First-principles data

Q: What does r²SCAN+U give for Ba2CeReO6 (space group C2/m)?
A: The 5p orbital population per Ba atom (occupied states) is 5.9, the occupied Ba 5p band center relative to the valence band maximum is -13.50 eV, the 5d orbital population per Ce atom (occupied states) is 1.6, the occupied Ce 5d band center relative to the valence band maximum is -5.08 eV, the 4f orbital population per Ce atom (occupied states) is 0.9 and the occupied Ce 4f band center relative to the valence band maximum is -2.82 eV.

Q: What does DFT (r2SCAN) give for Ba2Au3P (space group Pmm2) (remark: metallic, and in good metals electrons carry most of the heat)?
A: The bulk/shear modulus ratio is 2.43, the v_l is 3.13 km s⁻¹, the shear wave velocity is 1.61 km s⁻¹, the average acoustic velocity is 1.80 km s⁻¹, the θ_D is 178 K and the κ_ph,min is 0.39 W/m·K.

Task: estimate the DFT (r2SCAN) result for Y2Rh5Zn2Sb (space group P4/mbm).
Answer: width of the energy range where the principal components of Re ε differ in sign 0.00 eV and average interband ε₂ between 800 and 2500 nm 36

Q: What does r²SCAN shifted to the HSE06 gap give for Mg9Si5 (space group R-3c)?
A: The theoretical absorption onset relative to the band gap is 0.57 eV, the optical absorption edge at 10 μm⁻¹ (direct transitions only) is 1.27 eV, the α_dir(589 nm) is 58 per μm and the photovoltaic efficiency limit of a 0.5 μm film from direct optical transitions is 9.2 %.

Task: estimate the r²SCAN+U result for Rb4Y3PuO8 (space group R-3m).
Answer: electric field gradient (EFG) V_zz at yttrium nuclei 8.86 ×10²¹ V/m² and quadrupole asymmetry parameter for yttrium 0.17

Task: estimate the DFT (r2SCAN) result for MgCd3(CO3)4 (space group R-3).
Answer: m* of holes parallel to the (001) plane 2.4 mₑ

Task: estimate the DFT (r2SCAN) result for Sc5SiS4 (space group I4/m).
Answer: 450 nm reflectance 33 %, 550 nm reflectance 32 %, 633 nm reflectance 26 % and 650 nm reflectance 24 %

Task: estimate the DFT (r2SCAN) result for Hf4Co2AsP (space group Pm).
Answer: average interband ε₂ between 800 and 2500 nm 30

Task: estimate the r²SCAN+rVV10 result for AlSbO3 (space group P212121).
Answer: theoretical bandgap energy 4.4 eV

Q: What does DFT (r2SCAN) give for LaP3O9·3H2O (space group P-6)?
A: The 5d orbital population per La atom (occupied states) is 1.0, the occupied La 5d band center relative to the valence band maximum is -3.51 eV, the 4f orbital population per La atom (occupied states) is 0.2, the occupied La 4f band center relative to the valence band maximum is -2.37 eV, the 1s orbital population per H atom (occupied states) is 0.3 and the occupied H 1s band center relative to the valence band maximum is -6.13 eV.

Q: What does DFT (r2SCAN) give for Ni4IrPt4 (space group I4/mmm)?
A: The 450 nm reflectance is 67 %, the 550 nm reflectance is 72 %, the 633 nm reflectance is 72 % and the 650 nm reflectance is 72 %.

Q: What does r²SCAN+rVV10 give for AgPSe3 (space group C2/m)?
A: The electric field gradient (EFG) V_zz at silver nuclei is 9.47 ×10²¹ V/m², the quadrupole asymmetry parameter for silver is 0.14, the electric field gradient (EFG) V_zz at phosphorus nuclei is -2.28 ×10²¹ V/m² and the quadrupole asymmetry parameter for phosphorus is 0.72.

Q: What does DFT (r2SCAN) give for Sc6Au2CO (space group Fm-3m)?
A: The saturation magnetisation μ_0M_s is 0.11 T and the spin polarization at E_F is -67 %.

Task: estimate the DFT (r2SCAN) result for V4AuGaN2 (space group P-6m2).
Answer: magnitude of the N quadrupole coupling constant 0.045 MHz and highest nuclear quadrupole resonance frequency of nitrogen 0.034 MHz

Q: What does r²SCAN+rVV10 give for C10H10Ag3N3O12S2 (space group Pc)?
A: The bulk modulus B is 28 GPa.

Q: What does DFT (r2SCAN) give for BaNi2Ga2 (space group Fddd)?
A: The barium 5d density of states at the Fermi energy per eV per barium atom is 0.53, the nickel 3d density of states at the Fermi energy per eV per nickel atom is 0.54, the gallium 4s density of states at the Fermi energy per eV per gallium atom is 0.064 and the gallium 4p density of states at the Fermi energy per eV per gallium atom is 0.52.